Crystal  Symmetry  Method  Atomic volume [Å³/atom]
Cd2HgS2Se  Cmc21, no. 36  Stillinger-Weber (force field)  25.9
Ti3VC2N2  Cm, no. 8  DFT-r2SCAN  9.5
Ti4Cu5Ag  Cmmm, no. 65  DFT-PBEsol  14.0
BaAgCdGe2  F222, no. 22  PET-OMAD-S (machine-learned potential)  23.0
BaAs  P-1  PET-OMat-S (machine-learned potential)  34.4
PbRuTeO6  P312, no. 149  MACE-MPA-0 (machine-learned potential)  14.9
HgAl2Se2Te2  C2, no. 5  PET-OMAD-S (machine-learned potential)  28.5
InAl3P2Sb2  C2, no. 5  DFT-r2SCAN  25.8